{"compound": "Cs2PdNp3O12", "space_group": "R-3m, no. 166", "method": "HSE06", "computed band gap [eV]": 2.65}